{"compound": "InGaAlAs3", "space_group": "No. 107", "method": "GGA-PBEsol", "formation energy [eV/atom]": -0.09}
{"compound": "cubic Laves phase TaCo2", "method": "HSE", "remark": "doubtful", "formation energy [eV/atom]": -0.06}